Simulation summary

| Crystal | Space group | Case | Method | Remark | Result |
|---|---|---|---|---|---|
| tetragonal Li$_4$AsI | I4/mmm | - | LDA | without LO-TO splitting | ω$_{max}$(Γ) 381 1/cm |
| monoclinic Ga$_2$AlSb$_3$ | Cm | Cm-type ordering | AM05 | doubtful: it includes the strain energy of another functional's geometry | energy relative to the Cc ordering -0.288 meV per atom |
| tetragonal Ga$_2$AsSb | P$\bar{4}$m2 | - | PET-OMAD-S (machine-learned potential) | - | average volume per atom 20.7 A^3/atom |
| monoclinic Ag$_6$STeCl$_2$ | C2 | - | PBE | - | lattice parameter along the a axis 7.126 Å; unit-cell parameter b 7.009 Å; unit-cell parameter c 9.868 Å; theoretical density 5.915 g/cm^3; nearest-neighbor distance averaged over all atoms 2.577 Å; β angle of the conventional unit cell 90.05 ° |